CuTi₃ (Pm3̄m, no. 221); vdW-DF-cx (remark: without LO-TO splitting); highest phonon wavenumber at q = 0 (without LO–TO splitting): 272 cm^-1
Sn₂CdPb₅Te₈ (Cm, no. 8); PET-OMat-S (machine-learned potential) (remark: without LO-TO splitting); highest phonon wavenumber at q = 0 (without LO–TO splitting): 126 cm^-1
CoBa₂B₂O₆ (R3̄m, no. 166); MACE-MPA-0 (machine-learned potential) (remark: without LO-TO splitting); highest phonon wavenumber at q = 0 (without LO–TO splitting): 1103 cm^-1
Gd₄Rb₃CsTe₈ (R3̄m, no. 166); PBEsol (remark: without LO-TO splitting); highest phonon wavenumber at q = 0 (without LO–TO splitting): 142 cm^-1